DFT results

compound; symmetry; case; method; remark; result
Ge2NiTi; #31; (1 0 0)-oriented surface, 7.7 Å film; DFT (PBEsol); -; "mean distance to the nearest neighbour 2.449 Å; distance between the film's outermost nuclei 6.158 Å; shortest distance between two atoms 2.337 Å"
CoFe4; #87; (1 1 0)-oriented surface, 13.5 Å film; DFT (PBE); -; "mean distance to the nearest neighbour 2.444 Å; distance between the film's outermost nuclei 12.46 Å; shortest distance between two atoms 2.386 Å"
1T-platinum(IV) selenide; -; two-dimensional (2D) nanosheet, 2 layers; PBE+D3(BJ); -; "mean distance to the nearest neighbour 2.518 Å; height between the outermost atoms 7.601 Å; mean spacing of the layers 4.978 Å"
AgAs2CuS2; #31; (1 0 0)-oriented surface, 3.9 Å film; DFT (PBE); -; "mean distance to the nearest neighbour 2.277 Å; distance between the film's outermost nuclei 2.556 Å; shortest distance between two atoms 2.209 Å"
Sc2Se2Te; #166; two-dimensional (2D) nanosheet, 3 layers; rVV10; -; "mean distance to the nearest neighbour 2.725 Å; height between the outermost atoms 25.86 Å; mean spacing of the layers 9.653 Å"
ordered Hf0.5Ti0.5N; #123; (1 1 0)-oriented surface, 4.4 Å film; DFT (PBEsol); -; "mean distance to the nearest neighbour 2.111 Å; distance between the film's outermost nuclei 2.311 Å; shortest distance between two atoms 2.088 Å"
full-Heusler AlFe2Nb; -; (1 1 0)-oriented surface, 6.3 Å film; DFT (PBE); doubtful; "mean distance to the nearest neighbour 2.490 Å; distance between the film's outermost nuclei 4.393 Å; shortest distance between two atoms 2.436 Å"
Ru2CoSn; Fm-3m; (110) surface, 4.4 Å film; DFT (PBE); -; "mean distance to the nearest neighbour 2.512 Å; distance between the film's outermost nuclei 3.076 Å; shortest distance between two atoms 2.426 Å"
ordered WGe0.5Si1.5; #65; (0 1 0)-oriented surface, 4.0 Å film; DFT (PBEsol); -; "mean distance to the nearest neighbour 2.518 Å; distance between the film's outermost nuclei 2.786 Å; shortest distance between two atoms 2.424 Å"
antimony(III) sulfide (Sb2S3); #12; two-dimensional (2D) nanosheet, 1 layer; PBE+D3(BJ); -; "mean distance to the nearest neighbour 2.499 Å; height between the outermost atoms 6.676 Å; lattice constant a 3.780 Å; lattice constant b 13.90 Å"
NaS2Yb; #166; (11-20)-oriented surface, 7.7 Å film; r2SCAN meta-GGA; -; "mean distance to the nearest neighbour 2.619 Å; distance between the film's outermost nuclei 6.000 Å; shortest distance between two atoms 2.531 Å"
ferroelectric LiTaO3; R3c; (11-20) surface, 7.7 Å film; DFT (PBEsol); -; "mean distance to the nearest neighbour 1.903 Å; distance between the film's outermost nuclei 7.623 Å; shortest distance between two atoms 1.793 Å"
Au4V; #87; (1 1 0)-oriented surface, 9.1 Å film; DFT (PBEsol); -; "mean distance to the nearest neighbour 2.744 Å; distance between the film's outermost nuclei 7.924 Å; shortest distance between two atoms 2.697 Å"
ordered Sc0.5In0.5N; #166; (10-10)-oriented surface, 4.7 Å film; DFT (PBE); -; "mean distance to the nearest neighbour 2.094 Å; distance between the film's outermost nuclei 3.627 Å; shortest distance between two atoms 1.992 Å"
Sn2Si3C4Ge; P3m1; (11-20) surface, 6.9 Å film; DFT (PBE); -; "mean distance to the nearest neighbour 1.985 Å; distance between the film's outermost nuclei 6.765 Å; shortest distance between two atoms 1.778 Å"
α-vanadia; -; (0 1 0)-oriented surface, 17.4 Å film; r2SCAN meta-GGA; -; "mean distance to the nearest neighbour 1.698 Å; distance between the film's outermost nuclei 15.97 Å; shortest distance between two atoms 1.590 Å"
Al2CoCu; #123; (1 1 0)-oriented surface, 6.0 Å film; DFT (PBEsol); -; "mean distance to the nearest neighbour 2.454 Å; distance between the film's outermost nuclei 4.197 Å; shortest distance between two atoms 2.378 Å"
MoN2Zr; #187; (11-20)-oriented surface, 6.0 Å film; DFT (PBEsol); -; "mean distance to the nearest neighbour 2.063 Å; distance between the film's outermost nuclei 4.599 Å; shortest distance between two atoms 1.988 Å"
Al3As2P; #119; (1 0 0)-oriented surface, 6.0 Å film; r2SCAN meta-GGA; -; "mean distance to the nearest neighbour 2.391 Å; distance between the film's outermost nuclei 4.438 Å; shortest distance between two atoms 2.335 Å"
ScSbSeTe2; -; sheet; DFT (PBE); -; "mean distance to the nearest neighbour 2.779 Å; height between the outermost atoms 6.956 Å; lattice constant a 4.071 Å; lattice constant b 7.405 Å; mean distance from Sc to its 6 nearest neighbours 2.857 Å"
ordered Zr0.5Ti0.5Si; #31; (1 0 0)-oriented surface, 5.6 Å film; DFT (PBEsol); -; "mean distance to the nearest neighbour 2.487 Å; distance between the film's outermost nuclei 3.891 Å; shortest distance between two atoms 2.387 Å"
Zr3Al; Pm-3m; (111) surface, 7.6 Å film; DFT (PBE); -; "mean distance to the nearest neighbour 3.023 Å; distance between the film's outermost nuclei 5.015 Å; shortest distance between two atoms 2.996 Å"
CrFeV2; #123; (1 1 0)-oriented surface, 4.0 Å film; DFT (PBEsol); doubtful; "mean distance to the nearest neighbour 2.309 Å; distance between the film's outermost nuclei 1.962 Å; shortest distance between two atoms 2.296 Å"
TiSi; Cmmm; (010) surface, 8.4 Å film; DFT (PBE); -; "mean distance to the nearest neighbour 2.636 Å; distance between the film's outermost nuclei 6.327 Å; shortest distance between two atoms 2.634 Å"
LaScTe; -; (100) film, about 9 Å thick (on the ordered crystal's own axes), with W for the outermost Sc; DFT (PBE); -; "mean distance to the nearest neighbour 2.852 Å; height between the outermost atoms 7.548 Å; distance from a replaced site to the nearest atom of the rest of the film 2.752 Å"
beta-tin elemental silicon; -; (1 1 0)-oriented surface, 11.9 Å film; DFT (PBE); -; "mean distance to the nearest neighbour 2.458 Å; distance between the film's outermost nuclei 10.12 Å; shortest distance between two atoms 2.433 Å"
palladium (Pd); -; (1 1 0)-oriented surface, 11.1 Å film; DFT (PBE); -; "mean distance to the nearest neighbour 2.732 Å; distance between the film's outermost nuclei 9.590 Å; shortest distance between two atoms 2.711 Å"
LaFeGe3; I4mm; (100) surface, 4.3 Å film; DFT (PBEsol); -; "mean distance to the nearest neighbour 2.554 Å; distance between the film's outermost nuclei 2.415 Å; shortest distance between two atoms 2.382 Å"
Cd2Pb3Te5; #12; (1 0 0)-oriented surface, 12.8 Å film; DFT (PBEsol); -; "mean distance to the nearest neighbour 2.909 Å; distance between the film's outermost nuclei 11.94 Å; shortest distance between two atoms 2.731 Å"
ZrTiSi4; F222; (110) surface, 8.5 Å film; DFT (PBEsol); -; "mean distance to the nearest neighbour 2.538 Å; distance between the film's outermost nuclei 7.579 Å; shortest distance between two atoms 2.452 Å"
rock-salt PbSe; Fm-3m; (001) surface, 9.3 Å film; DFT (PBE); -; "mean distance to the nearest neighbour 3.007 Å; distance between the film's outermost nuclei 6.086 Å; shortest distance between two atoms 2.971 Å"
orthorhombic osmium diboride; -; (1 0 0)-oriented surface, 8.6 Å film; DFT (PBEsol); -; "mean distance to the nearest neighbour 1.890 Å; distance between the film's outermost nuclei 7.047 Å; shortest distance between two atoms 1.710 Å"